compound, space group, functional, remark, result
Co3Ir2, "I4/mmm, #139", DFT (PBEsol), -, C13 211.2 GPa; C33 362.9 GPa; C44 206.2 GPa; highest spin moment of any atom 1.738 μ_B; VRH Poisson's ratio 0.257; polycrystalline longitudinal elastic wave velocity v_l 5.643 km/s
In4Ir5Fe, "P4/mmm, #123", DFT (PBEsol), -, C13 190.8 GPa; C33 253.4 GPa; C44 93.31 GPa; highest spin moment of any atom 3.084 μ_B; VRH Poisson's ratio 0.349; polycrystalline longitudinal elastic wave velocity v_l 4.408 km/s
RbTlI2, R3m, DFT (PBEsol), -, C13 11.85 GPa; C33 23.61 GPa; C44 10.13 GPa; VRH Poisson's ratio 0.328; polycrystalline longitudinal elastic wave velocity v_l 2.053 km/s; S-wave velocity of the polycrystalline material 1.038 km/s
Cu2BeBr4, "I-42m, #121", DFT (PBEsol), -, C13 26.91 GPa; C33 45.21 GPa; C44 20.95 GPa; VRH Poisson's ratio 0.302; polycrystalline longitudinal elastic wave velocity v_l 3.175 km/s; S-wave velocity of the polycrystalline material 1.690 km/s
Ba2AuN, R3m, DFT (PBEsol), -, C13 29.53 GPa; C33 83.69 GPa; C44 22.25 GPa; VRH Poisson's ratio 0.327; polycrystalline longitudinal elastic wave velocity v_l 2.893 km/s; S-wave velocity of the polycrystalline material 1.466 km/s
ZnMg2BN3, "P6_3/mmc, #194", DFT (PBEsol), -, C13 58.61 GPa; C33 248.7 GPa; C44 22.31 GPa; VRH Poisson's ratio 0.346
IrMnBaAs2, "I-4m2, #119", DFT (PBEsol), not the ground state, C13 62.68 GPa; C33 101.1 GPa; C44 40.74 GPa; highest spin moment of any atom 2.520 μ_B; VRH Poisson's ratio 0.294; polycrystalline longitudinal elastic wave velocity v_l 3.977 km/s
Ni12CoFe3, "P4/mmm, #123", DFT (PBEsol), -, C13 181.8 GPa; C33 320.1 GPa; C44 151.6 GPa; highest spin moment of any atom 2.861 μ_B; VRH Poisson's ratio 0.291
Ga2LiCo3, "P4/mmm, #123", DFT (r2SCAN), doubtful, C13 96.32 GPa; C33 279.5 GPa; C44 80.84 GPa; highest spin moment of any atom 1.543 μ_B; VRH Poisson's ratio 0.355
Cs4TeHI, "I4mm, #107", DFT (r2SCAN), -, C13 8.25 GPa; C33 19.24 GPa; C44 3.88 GPa; VRH Poisson's ratio 0.297; polycrystalline longitudinal elastic wave velocity v_l 2.101 km/s; S-wave velocity of the polycrystalline material 1.129 km/s
Ir3Co11, P-6m2, DFT (PBEsol), -, C13 135.7 GPa; C33 439.9 GPa; C44 107.0 GPa; highest spin moment of any atom 1.678 μ_B; VRH Poisson's ratio 0.286
IrKS2, "R3m, #160", DFT (PBEsol), -, C13 40.80 GPa; C33 97.60 GPa; C44 29.38 GPa; VRH Poisson's ratio 0.277; polycrystalline longitudinal elastic wave velocity v_l 4.570 km/s; S-wave velocity of the polycrystalline material 2.537 km/s
BaZrN2, I-42d, DFT (PBEsol), -, C13 72.95 GPa; C33 75.70 GPa; C44 37.50 GPa; VRH Poisson's ratio 0.354
AcKSeTe, "R3m, #160", DFT (PBEsol), -, C13 17.27 GPa; C33 36.68 GPa; C44 16.72 GPa; VRH Poisson's ratio 0.255; polycrystalline longitudinal elastic wave velocity v_l 3.041 km/s; S-wave velocity of the polycrystalline material 1.744 km/s
Co2Fe6N, "I4/mmm, #139", DFT (PBEsol), -, C13 179.8 GPa; C33 347.4 GPa; C44 118.2 GPa; highest spin moment of any atom 2.297 μ_B; VRH Poisson's ratio 0.298; polycrystalline longitudinal elastic wave velocity v_l 6.252 km/s
Ga3Fe2, "P-3m1, #164", DFT (PBEsol), -, C13 41.89 GPa; C33 312.2 GPa; C44 54.45 GPa; highest spin moment of any atom 1.957 μ_B; VRH Poisson's ratio 0.284; polycrystalline longitudinal elastic wave velocity v_l 5.223 km/s
Mn3MoTi2, "P4/mmm, #123", DFT (r2SCAN), -, C13 92.62 GPa; C33 347.0 GPa; C44 79.27 GPa; highest spin moment of any atom 1.410 μ_B; VRH Poisson's ratio 0.275; polycrystalline longitudinal elastic wave velocity v_l 6.600 km/s
ordered InP0.8As0.2, "I-4, #82", DFT (PBEsol), -, C13 52.08 GPa; C33 93.00 GPa; C44 42.20 GPa; VRH Poisson's ratio 0.293; Vickers hardness H_V from an empirical formula 4.763 GPa; polycrystalline longitudinal elastic wave velocity v_l 4.654 km/s
ZnCu2Br4, "I-42m, #121", DFT (PBEsol), -, C13 19.88 GPa; C33 33.06 GPa; C44 17.21 GPa; VRH Poisson's ratio 0.292; polycrystalline longitudinal elastic wave velocity v_l 2.798 km/s; S-wave velocity of the polycrystalline material 1.518 km/s
TiSrSb2, "R-3m, #166", DFT (PBEsol), -, C13 46.78 GPa; C33 88.70 GPa; C44 45.40 GPa; VRH Poisson's ratio 0.294; polycrystalline longitudinal elastic wave velocity v_l 4.009 km/s; S-wave velocity of the polycrystalline material 2.165 km/s
Al2GaBN4, "I-4, #82", DFT (PBEsol), -, C13 174.3 GPa; C33 335.1 GPa; C44 200.3 GPa; VRH Poisson's ratio 0.241; Vickers hardness H_V from an empirical formula 21.69 GPa; polycrystalline longitudinal elastic wave velocity v_l 9.994 km/s
Cu2CoSc3, "P4/mmm, #123", DFT (PBEsol), -, C13 79.60 GPa; C33 155.6 GPa; C44 49.10 GPa; highest spin moment of any atom 0.564 μ_B; VRH Poisson's ratio 0.307; polycrystalline longitudinal elastic wave velocity v_l 5.496 km/s
ordered Sc0.625Al0.375N, "R-3m, #166", DFT (PBEsol), -, C13 96.82 GPa; C33 490.2 GPa; C44 145.8 GPa; VRH Poisson's ratio 0.218
ReCsCl6, "R-3, #148", DFT (PBEsol), -, C13 5.45 GPa; C33 25.31 GPa; C44 3.87 GPa; highest spin moment of any atom 1.248 μ_B; VRH Poisson's ratio 0.308; polycrystalline longitudinal elastic wave velocity v_l 2.060 km/s
Co2Ni3, I4/mmm, DFT (PBEsol), -, C13 177.5 GPa; C33 345.6 GPa; C44 164.4 GPa; highest spin moment of any atom 1.721 μ_B; VRH Poisson's ratio 0.279; polycrystalline longitudinal elastic wave velocity v_l 6.528 km/s
BaLi4As2, "R-3m, #166", DFT (PBEsol), -, C13 11.91 GPa; C33 85.80 GPa; C44 23.68 GPa; VRH Poisson's ratio 0.185; polycrystalline longitudinal elastic wave velocity v_l 4.560 km/s; S-wave velocity of the polycrystalline material 2.835 km/s
Ni2Pt7Co2Fe3, "P4/mmm, #123", DFT (PBEsol), -, C13 182.6 GPa; C33 343.8 GPa; C44 136.5 GPa; highest spin moment of any atom 2.891 μ_B; VRH Poisson's ratio 0.296
Ti3Co2Cu, P-3m1, DFT (r2SCAN), -, C13 88.57 GPa; C33 275.3 GPa; C44 61.97 GPa; highest spin moment of any atom 1.485 μ_B; VRH Poisson's ratio 0.300; polycrystalline longitudinal elastic wave velocity v_l 6.084 km/s
KN3, R-3m, DFT (PBEsol), -, C13 17.42 GPa; C33 52.30 GPa; C44 2.27 GPa; VRH Poisson's ratio 0.395; polycrystalline longitudinal elastic wave velocity v_l 3.807 km/s; S-wave velocity of the polycrystalline material 1.588 km/s
LaAlB2O6, R-3, DFT (PBEsol), -, C13 108.1 GPa; C33 174.4 GPa; C44 45.21 GPa; VRH Poisson's ratio 0.338
RhBaSbO6, "P312, #149", DFT (PBEsol), -, C13 54.59 GPa; C33 102.0 GPa; C44 32.99 GPa; highest spin moment of any atom 0.913 μ_B; VRH Poisson's ratio 0.328
Cr3NAs, "I4/mcm, #140", DFT (PBEsol), doubtful, C13 102.4 GPa; C33 425.0 GPa; C44 103.1 GPa; highest spin moment of any atom 1.321 μ_B; VRH Poisson's ratio 0.258; polycrystalline longitudinal elastic wave velocity v_l 7.132 km/s